hybrid DFT (HSE06) run on Ga2AlP2As (P-3m1, trigonal), at 1.5 GPa finished: density of states N(E) averaged over approximately EF ± 0.2 eV = 0.278 states/eV per atom
PET-MAD-S 1.6 (machine-learned potential) run on Pd3Sn (Pmmn, orthorhombic) finished: min. optical phonon freq. at Γ (imag. as negative) = 51.39 cm-1
SevenNet-l3i5 (machine-learned potential) run on Ba2Sc2P2C (I4/mmm, tetragonal) (remark: doubtful: it relaxed to a cell whose proportions differ from the given one's by over 8%) finished: incompressibility = 45 GPa
N12-SX run on Hg3PbS4 (P-43m) finished: directionally averaged hole effective mass (harmonic mean) = 1.374 m_e
DFT (LDA) run on SrH4O2BrCl (Cm) (remark: doubtful) finished: directionally averaged hole effective mass (harmonic mean) = 1.377 m_e
DFT (LDA) run on TiMoGeC3 (P3m1, trigonal), +0.8% biaxial strain in the (0001) plane finished: density of states N(E) averaged over approximately EF ± 0.4 eV = 0.199 states/eV per atom
DFT (r2SCAN) run on YCoH6 (R-3m, rhombohedral) finished: formation energy per atom = -0.41 eV per atom
DFT (PBEsol) run on ordered In0.4Al0.6Sb (I-4m2, tetragonal) finished: electron effective mass m* = 0.05 m_e
DFT (PBEsol) run on GeSn8C (R3m, rhombohedral) finished: density of states N(E) averaged over approximately EF ± 0.2 eV = 0.228 states/eV per atom
DFT (PBEsol) run on CuGeSbTe (R3m, rhombohedral) finished: formation energy per atom = 0.01 eV per atom
DFT (r2SCAN) run on V4C3O (Cmmm) finished: ρ = 5.890 g/cm^3, mean nearest-neighbour (NN) spacing = 2.027 Å, lattice parameter a = 5.865 Å, b lattice parameter = 8.347 Å, lattice parameter c = 2.946 Å, average V-site bond length (6 nearest neighbors) = 2.084 Å
DFT (PBEsol) run on Mo2CrMn3 (R-3m, rhombohedral), +1% biaxial strain in the (0001) plane, other dimensions held finished: min. optical phonon freq. at Γ (imag. as negative) = 133.0 cm-1
OFR2 run on ZrSnTe (P4/nmm, tetragonal) finished: mean atomic volume = 23.9 Å^3/atom
MS-B86bl run on La2PdAgGe2 (P-6m2, hexagonal) (remark: doubtful: it includes the strain energy of another functional's geometry) finished: formation energy per atom = -0.84 eV per atom
vdW-DF3-opt1 run on LaAuZnGa2 (I-4m2, tetragonal) finished: formation energy per atom = -0.62 eV per atom
DFT (PBEsol) run on K3InNb2O8 (P-3m1, trigonal) finished: incompressibility = 46 GPa